compound, space group, case, functional, remark, result
Ca2TiGeO6, No. 87, -, optB88-vdW, -, mean atomic volume 11.1 Å^3/atom
Ga2Se2Te, No. 109, "(001) plane strained biaxially by +1.5%, remaining dimensions unchanged", HSE06, doubtful, direction-averaged hole mass mh (harmonic mean) 0.543 mₑ
C6Cl6, P21/c, -, HSE06+D3, doubtful, direction-averaged hole mass mh (harmonic mean) 3.524 mₑ
Li2HgSnS2Te2, No. 1, -, GGA-PBEsol, -, mean atomic volume 27.1 Å^3/atom
Cu4Ga, No. 87, -, r²SCAN, doubtful: it includes the strain energy of another functional's geometry, E_form -0.08 eV atom⁻¹
Ta3TiRh4Cu16, No. 215, 2 GPa, r²SCAN, -, lattice constant a 6.689 angstrom; mass density 11.20 g cm⁻³; average distance from each atom to its closest neighbor 2.487 angstrom; shortest Ta–X distance (X in the first shell) 2.773 angstrom; longest Ta bond length in the first coordination shell 2.885 angstrom; ΔV/V0 -0.947 %
vacancy-ordered double perovskite Rb2SeBr6, -, uniaxial [111] strain of +1.2%, LDA, doubtful, direction-averaged hole mass mh (harmonic mean) 1.152 mₑ
Zr4N4BrClI2, C2, -, rev-vdW-DF2, -, mean atomic volume 23.1 Å^3/atom